Simulation summary

When NaGaAs4 in Pnma, #62 is calculated with r2SCAN+rVV10, the atomic volume is 23 Å3/atom.

We ran HSEsol on CsZn2AlTe4 in Ama2, #40 and found that its atomic volume is 35 Å3/atom.

When K3Pb5ThF17 in P1, #1 is calculated with r2SCAN, the atomic volume is 16 Å3/atom.

When Ca2RuPdH6 in Fm-3m, #225 is calculated with r2SCAN, the atomic volume is 10 Å3/atom.

When PtGa4 in Im-3m, #229 is calculated with revTPSS, the atomic volume is 19 Å3/atom.

We ran r2SCAN on CsNbO2F2 in Pc, #7 and found that its atomic volume is 17 Å3/atom.

We ran r2SCAN on TiTa4Fe6Sb5 in P1, #1 and found that its atomic volume is 17 Å3/atom.

When LaAg6Cd5 in I41/a, #88 is calculated with r2SCAN, the atomic volume is 21 Å3/atom.